DFT results

corundum (Al$_{2}$O$_{3}$), substitutional Li on the Al site, net spin 0 μB at charge 0 and 1 μB at charge -1 | HSE (remark: one vibration describes it poorly; from an extrapolated curve; such barriers missed their lab check, and real ones can be far lower) | classical hole capture barrier at charge -1 from the configuration coordinate diagram 0.47 eV
monoclinic Ga$_{2}$O$_{3}$, substitutional Be on the Ga site, on the Ga site with 4 O neighbours at a mean 1.84 Å, net spin 2 μB at charge +1 and 1 μB at charge 0 | r²SCAN (remark: the same atoms are lower as another defect; one charge would lose its carrier to a band; from an extrapolated curve; such barriers missed their lab check, and real ones can be far lower) | classical activation energy for electron capture at charge +1, from the CC diagram 2.33 eV | non-radiative electron-capture barrier by Marcus theory, starting from charge state +1 2.35 eV
HfSiO$_{4}$ (space group #141), substitutional Sb on the Hf site, net spin 0 μB at charge -3 and 1 μB at charge -4 | HSE (remark: one charge is never the lowest (negative U); such barriers missed their lab check, and real ones can be far lower) | classical activation energy for electron capture at charge -3, from the CC diagram 0.13 eV | non-radiative electron-capture barrier by Marcus theory, starting from charge state -3 0.12 eV
monoclinic HfO$_{2}$ (space group #14), F interstitial defect paired with substitutional Ca on the Hf site, net spin 0 μB at charge -1 and 1 μB at charge -2 | HSE (remark: the same atoms are lower as another defect; a lower electronic state was found; it has rearranged away from the named sites; one charge is never the lowest (negative U); from an extrapolated curve; such barriers missed their lab check, and real ones can be far lower) | classical activation energy for electron capture at charge -1, from the CC diagram 0.09 eV | non-radiative electron-capture barrier by Marcus theory, starting from charge state -1 0.02 eV
quartz (SiO$_{2}$) (space group #154), Li interstitial defect paired with substitutional Zr on the Si site, net spin 1 μB at charge 0 and 0 μB at charge -1 | r²SCAN (remark: one vibration describes it poorly; from an extrapolated curve; such barriers missed their lab check, and real ones can be far lower) | classical activation energy for electron capture at charge 0, from the CC diagram 1.09 eV | non-radiative electron-capture barrier by Marcus theory, starting from charge state 0 0.26 eV | Marcus barrier for valence-band hole capture by the -1 charge state 0.54 eV
β-Si3N4 (space group P63/m), C on Si's site next to Ti on Si's site, net spin 1 μB at charge +1 and 0 μB at charge 0, in a metastable form at charge +1 | HSE (remark: from an extrapolated curve; such barriers missed their lab check, and real ones can be far lower) | classical hole capture barrier at charge 0 from the configuration coordinate diagram 0.13 eV | Marcus barrier for valence-band hole capture by the 0 charge state 0.14 eV
ordered Hf$_{0.5}$Zr$_{0.5}$O$_{2}$ (space group #7), H interstitial defect paired with substitutional F on the O site, on the O site with 1 Hf + 2 Zr neighbours at a mean 2.11 Å, net spin 0 μB at charge 0 and 1 μB at charge -1 | r²SCAN (remark: one charge is never the lowest (negative U); from an extrapolated curve; such barriers missed their lab check, and real ones can be far lower) | classical activation energy for electron capture at charge 0, from the CC diagram 0.14 eV | non-radiative electron-capture barrier by Marcus theory, starting from charge state 0 0.15 eV
ZnGaInO$_{4}$ (space group #10), In vacancy paired with substitutional Al on the Zn site, with its cations ordered, on the In site with 6 O neighbours at a mean 2.19 Å, net spin 1 μB at charge -1 and 0 μB at charge -2 | DD-r2SCAN (remark: from an extrapolated curve; such barriers missed their lab check, and real ones can be far lower) | classical hole capture barrier at charge -2 from the configuration coordinate diagram 0.17 eV
cubic Sc$_{2}$O$_{3}$, substitutional N on the O site, net spin 2 μB at charge +3 and 1 μB at charge +2 | r²SCAN (remark: one charge is never the lowest (negative U); such barriers missed their lab check, and real ones can be far lower) | classical activation energy for electron capture at charge +3, from the CC diagram 1.88 eV | classical hole capture barrier at charge +2 from the configuration coordinate diagram 0.11 eV
cubic diamond (C), substitutional Ag dopant, net spin 2 μB at charge -1 and 1 μB at charge -2 | HSE (remark: the spin is unsure; from an extrapolated curve; such barriers missed their lab check, and real ones can be far lower) | classical activation energy for electron capture at charge -1, from the CC diagram 1.48 eV
antiferrodistortive TiSrO$_{3}$, substitutional Al on the Ti site, net spin 2 μB at charge +1 and 1 μB at charge 0 | HSE (remark: one charge is never the lowest (negative U); depends on the cell's size; may include a distortion of the host itself; from an extrapolated curve; such barriers missed their lab check, and real ones can be far lower) | classical activation energy for electron capture at charge +1, from the CC diagram 0.78 eV | non-radiative electron-capture barrier by Marcus theory, starting from charge state +1 0.71 eV | classical hole capture barrier at charge 0 from the configuration coordinate diagram 0.13 eV | Marcus barrier for valence-band hole capture by the 0 charge state 0.15 eV
hexagonal La$_{2}$O$_{3}$, substitutional vanadium on the La site, net spin 0 μB at charge +2 and 1 μB at charge +1 | r²SCAN (remark: the host also self-traps holes; such barriers missed their lab check, and real ones can be far lower) | classical hole capture barrier at charge +1 from the configuration coordinate diagram 0.22 eV | Marcus barrier for valence-band hole capture by the +1 charge state 0.17 eV
wurtzite ZnO, substitutional As on the O site, net spin 1 μB at charge 0 and 0 μB at charge -1 | HSE (remark: from an extrapolated curve; such barriers missed their lab check, and real ones can be far lower) | classical hole capture barrier at charge -1 from the configuration coordinate diagram 0.77 eV
bixbyite In2O3 (space group Ia-3), As on O's site, net spin 1 μB at charge +4 and 0 μB at charge +3 | HSE (remark: it has rearranged away from the named sites; one charge is never the lowest (negative U); from an extrapolated curve; such barriers missed their lab check, and real ones can be far lower) | classical activation energy for electron capture at charge +4, from the CC diagram 0.02 eV
monoclinic ZrO$_{2}$ (space group #14), substitutional Se on the O site, on the O site with 3 Zr neighbours at a mean 2.09 Å, net spin 1 μB at charge +1 and 0 μB at charge 0 | r²SCAN (remark: it has rearranged away from the named sites; one charge is never the lowest (negative U); such barriers missed their lab check, and real ones can be far lower) | classical activation energy for electron capture at charge +1, from the CC diagram 0.65 eV | non-radiative electron-capture barrier by Marcus theory, starting from charge state +1 0.92 eV
zinc-blende CdTe (space group F-43m), vacancy of Te, net spin 1 μB at charge +1 and 0 μB at charge 0 | r²SCAN (remark: one charge is never the lowest (negative U); one vibration describes it poorly; such barriers missed their lab check, and real ones can be far lower) | classical activation energy for electron capture at charge +1, from the CC diagram 0.05 eV
wurtzite GaN (space group P63mc), Sc on Ga's site next to interstitial F, net spin 1 μB at charge 0 and 0 μB at charge -1 | HISS (remark: one charge is never the lowest (negative U); one vibration describes it poorly; such barriers missed their lab check, and real ones can be far lower) | classical activation energy for electron capture at charge 0, from the CC diagram 0.41 eV
diamond cubic Si (space group #227), Cl interstitial defect paired with a substitutional C dopant, net spin 0 μB at charge +1 and 1 μB at charge 0 | DD-r2SCAN (remark: from an extrapolated curve; such barriers missed their lab check, and real ones can be far lower) | classical activation energy for electron capture at charge +1, from the CC diagram 0.04 eV | non-radiative electron-capture barrier by Marcus theory, starting from charge state +1 0.01 eV | Marcus barrier for valence-band hole capture by the 0 charge state 0.58 eV
4H-SiC (space group P63mc), Zn on Si's site, on the hexagonal site of Si, net spin 1 μB at charge -1 and 0 μB at charge -2 | HSE (remark: from an extrapolated curve; such barriers missed their lab check, and real ones can be far lower) | classical hole capture barrier at charge -2 from the configuration coordinate diagram 0.85 eV
rocksalt MgO, substitutional Co on the Mg site, net spin 3 μB at charge 0 and 2 μB at charge -1 | r²SCAN (remark: such barriers missed their lab check, and real ones can be far lower) | classical activation energy for electron capture at charge 0, from the CC diagram 0.05 eV | non-radiative electron-capture barrier by Marcus theory, starting from charge state 0 0.04 eV | classical hole capture barrier at charge -1 from the configuration coordinate diagram 1.90 eV | Marcus barrier for valence-band hole capture by the -1 charge state 1.82 eV
rutile TiO2 (space group P42/mnm), Tc on Ti's site, net spin 3 μB at charge 0 and 2 μB at charge -1 | HISS (remark: a lower electronic state was found; depends on the cell's size; such barriers missed their lab check, and real ones can be far lower) | classical activation energy for electron capture at charge 0, from the CC diagram 0.03 eV | non-radiative electron-capture barrier by Marcus theory, starting from charge state 0 0.03 eV
w-AlN, Al vacancy paired with substitutional C on the N site, net spin 0 μB at charge 0 and 1 μB at charge -1, in a metastable form at charge 0 | DD-r2SCAN (remark: one charge is never the lowest (negative U); the same atoms are lower as another defect; a lower electronic state was found; the carrier changes its orbital on the way; such barriers missed their lab check, and real ones can be far lower) | classical hole capture barrier at charge -1 from the configuration coordinate diagram 0.04 eV | Marcus barrier for valence-band hole capture by the -1 charge state 0.02 eV
zincblende Si$_{0.5}$Ge$_{0.5}$, Ge vacancy paired with substitutional B on the Ge site, an ordered alloy, net spin 1 μB at charge 0 and 0 μB at charge -1 | r²SCAN (remark: the same atoms are lower as another defect; the spin is unsure; a lower electronic state was found; the carrier changes its orbital on the way; from an extrapolated curve; such barriers missed their lab check, and real ones can be far lower) | classical hole capture barrier at charge -1 from the configuration coordinate diagram 0.00 eV | Marcus barrier for valence-band hole capture by the -1 charge state 0.00 eV
rutile SnO$_{2}$ (space group #136), substitutional Re on the Sn site, net spin 2 μB at charge +1 and 3 μB at charge 0 | DD-r2SCAN (remark: such barriers missed their lab check, and real ones can be far lower) | classical activation energy for electron capture at charge +1, from the CC diagram 0.01 eV | non-radiative electron-capture barrier by Marcus theory, starting from charge state +1 0.01 eV | Marcus barrier for valence-band hole capture by the 0 charge state 0.92 eV
C-type Y$_{2}$O$_{3}$, substitutional N on the O site, net spin 1 μB at charge 0 and 0 μB at charge -1 | r²SCAN (remark: the host also self-traps holes; such barriers missed their lab check, and real ones can be far lower) | classical hole capture barrier at charge -1 from the configuration coordinate diagram 0.18 eV | Marcus barrier for valence-band hole capture by the -1 charge state 0.13 eV
zinc-blende InP (space group F-43m), Re on In's site, net spin 1 μB at charge +1 and 0 μB at charge 0 | r²SCAN (remark: from an extrapolated curve; such barriers missed their lab check, and real ones can be far lower) | classical hole capture barrier at charge 0 from the configuration coordinate diagram 0.27 eV
Ge-I, single vacancy paired with a substitutional Si dopant, net spin 0 μB at charge 0 and 1 μB at charge -1, in a metastable form at charge -1 | HISS (remark: the spin is unsure; a lower electronic state was found; the pair isn't bound at some charges; from an extrapolated curve; such barriers missed their lab check, and real ones can be far lower) | classical activation energy for electron capture at charge 0, from the CC diagram 0.91 eV | classical hole capture barrier at charge -1 from the configuration coordinate diagram 0.07 eV
Si2N2O (space group Cmc21), P on Si's site, net spin 0 μB at charge +1 and 1 μB at charge 0 | r²SCAN (remark: one charge is never the lowest (negative U); such barriers missed their lab check, and real ones can be far lower) | classical hole capture barrier at charge 0 from the configuration coordinate diagram 0.54 eV
zincblende ZnSe (space group #216), Se on the Zn site, net spin 0 μB at charge +2 and 1 μB at charge +1 | DD-r2SCAN (remark: a lower electronic state was found; the carrier changes its orbital on the way; from an extrapolated curve; such barriers missed their lab check, and real ones can be far lower) | classical activation energy for electron capture at charge +2, from the CC diagram 0.62 eV
c-BN, substitutional Cr on the B site, net spin 2 μB at charge +1 and 3 μB at charge 0 | DD-r2SCAN (remark: such barriers missed their lab check, and real ones can be far lower) | classical hole capture barrier at charge 0 from the configuration coordinate diagram 2.44 eV | Marcus barrier for valence-band hole capture by the 0 charge state 2.00 eV